Q: What does HSE06 ΔSCF on r2SCAN geometries give for a metal with a share of the trapped electrons at interstitial H (charge -1; with two electrons trapped on metals) in a-InGaZnO4 (cooling rate 270 K/ps) (remark: not checked against measurements; a learned potential made the glass; without the cell's charged background, about 0.2 eV higher per unit of positive charge; some sites may ionize in a larger cell; some sites aren't minima in HSE06; some sites include a lasting rearrangement of the glass; most sites are probably less stable than at charge +1)?
A: The average In 3d binding energy shift for 35 sites occupied by In, with respect to the In average in the defect-free film is -0.51 eV, the ΔE_B(In 3d) relative to the In average in the defect-free film (minimum of 35 In sites) is -1.08 eV, the In 3d core-level binding energy shift relative to the In average in the defect-free film (maximum over 35 sites where the atom is In) is 0.06 eV, the In 3d XPS binding-energy shift from the element's average in the defect-free film (mean over the 15 sites 3-fold coordinated by O) is -0.39 eV, the In 3d XPS binding-energy shift from the element's average in the defect-free film (mean over the 15 sites 4-fold coordinated by O) is -0.57 eV and the In 3d XPS binding-energy shift from the element's average in the defect-free film (mean over the 4 sites 5-fold coordinated by O) is -0.62 eV.